Calculated properties

a Si vacancy near the interface of SiO2 on Si(111), 8.0 Å into the Si from interface 1, at a site bonded to 4 Si
functional: HISS
remark: one site in one model; shallow levels aren't counted; a nearby site is lower; a lower state of another sort isn't counted
stable charge with the Fermi level at the VBM of Si: 1 e
stable charge with the Fermi level at the CBM of Si: -2 e

clean m-ZrO$_2$(-111), surface Zr atom (bonded to 6 O and H; 1.4 Å below the adsorbate-free surface's top heavy atom; one of 3 alike) beside intact adsorbed Si2H6, coverage = 0.75/nm2
functional: PBEsol ΔSCF on r²SCAN+rVV10 geometries
remark: its lab check passed, but had no case like this; its calibration, in a metal, may not carry over; at best metastable, as a reacted form is lower; less sure, as electrons probably drifted into a level that the hole pulls down; less sure for a transition metal in a compound
core-level Zr 3d5/2 binding energy (from the vacuum level of the adsorbate-free surface, calibrated to one measured line): 186.32 eV

(100) HfF$_4$ with one additional HfF$_4$ unit, reaction Hf(HCOO)3* + F* → HfF(HCOO)3(g) at the added Hf atom (originally bonded to 6 F), simulation cell with a 1.52 nm² cross-section parallel to the surface
functional: rev-vdW-DF2//r²SCAN+rVV10
remark: not checked against measurements
desorption energy of the etch product: 2.97 eV

InAlP$_2$ (P-4m2) with 6.25% of the P sites occupied by Se (1.4×10²¹ cm⁻³), ordered alloy, periodically repeated neutral dopants, lattice constants fixed at the undoped r2SCAN values, no SOC
functional: LAK on r²SCAN geometries
remark: the same calculation in HSE06 missed its lab check
optical effective mass along c (undoped host with as many electrons in rigid bands): 0.409 m_e
optical effective mass perpendicular to c (undoped host with as many electrons in rigid bands): 0.542 m_e

amorphous In-Zn mixed oxide with a molar In-to-Zn ratio of 5:1, In atom (bonded to 6 O; 3.06 Å from the defect) at interstitial H (charge +1; as a hydroxyl; nearest metals Zn at 2.5 Å, In at 2.6 Å, In at 2.7 Å, In at 2.9 Å and In at 3.1 Å)
functional: r2SCAN meta-GGA
remark: not checked against measurements; a learned potential made the glass; without the cell's charged background, about 0.2 eV higher per unit of positive charge; with the core hole its sign may differ
initial-state In 1s binding-energy shift (relative to its element's mean in the defect-free film): -0.07 eV
initial-state In 1s binding-energy shift (relative to the same atom without the defect): 0.30 eV

the reaction WCl6* → WCl5* + Cl* on Si-terminated tetragonal WSi2(112) precovered with 6.4 Cl per nm², 1.24 nm² cell
functional: harmonic transition-state theory on r²SCAN+rVV10//rev-vdW-DF2
remark: the same calculation in rev-vdW-DF2 missed its lab check on clean surfaces' barriers; the layer has a lower arrangement that the search missed; the barrier may be too high, as the path starts above the reactants' lowest state; the surface itself rearranges; the layer rearranges into a higher form than its reference, and a lower one may exist; may include a further rebuilding of the surface; any barrier to entering the layer is left out; may be too fast, as any rise to the separated fragments isn't counted
log10 of the reaction probability per collision from the gas (300 °C, if the layer doesn't block it): -0.1

NH2 adsorbed on Ru/Si-terminated CsCl-type RuSi(110) precovered with 6.2 N per nm², 0.97 nm² cell
functional: RPBE//rev-vdW-DF2
remark: the same calculation in rev-vdW-DF2 missed its lab check on clean surfaces; the surface itself rearranges; an adsorbed state may be short-lived
formation energy (against NH3(g) and H2(g)): -0.05 eV
change in adsorption energy from the clean surface (positive if weaker): -0.23 eV

atomic nitrogen occupying a subsurface interstice of aluminum/iridium-terminated IrAl(110), weakest-bound N at 5.9 atoms/nm² (3/cell), most stable site at 2.15–4.3 Å depth, others still adsorbed
functional: rev-vdW-DF2
remark: this method missed its lab check on pure metals; the layer reconstructs the surface, and other reconstructions may be lower; a whole plane shifted sideways, so it may depend on the slab's size; reference state: metastable, as a structure with two adatoms bonded lies lower
energy relative to N on the surface: 2.38 eV